DFT results

| formula | space group | functional | remark | formation energy [eV atom⁻¹] |
|---|---|---|---|---|
| CoAgCu2 | C2/m | DFT (LDA) | doubtful: it includes the strain energy of another functional's geometry | 0.35 |